a single Cu adatom at an A step (with a square microfacet) of Ag(111) / PBEsol (remark: the same calculation in r2SCAN+rVV10 missed its lab check on metal adatoms) / adsorption energy at the step foot, relative to the free atom (negative = bound) -3.371 eV